r2SCAN+rVV10 predicts that the (11-20) face of Cd4Se3Te (space group R3m) (top layer Cd4Se3Te, then Cd4Se3Te) has a surface energy of 0.4 J/m². DFT (r2SCAN) gives the (0 0 1) face of CuPZr4 (space group P4/mcc) (top layer a half layer of CuP, then 4 Zr) a surface energy of 1.8 J/m².